First-principles data

formula	case	functional	remark	transition level above valence band of orthorhombic Hf0.5Zr0.5O2 (+1/0) [eV]	transition level below conduction band of orthorhombic Hf0.5Zr0.5O2 (+1/0) [eV]	transition level above valence band of amorphous SiO2 (+1/0) [eV]	transition level below conduction band of amorphous SiO2 (+1/0) [eV]
oxygen at an interstitial site near the junction of orthorhombic-phase Hf0.5Zr0.5O2(100) and amorphous SiO2	d = 0.8 Å into a-SiO2 (interface 2), coordination 1 O + 1 Si for charge +2 and 1 Hf + 2 Si for charge -2	hybrid DFT (HSE06)	one site in one model; this method missed its lab check	1.48	4.09	1.95	5.52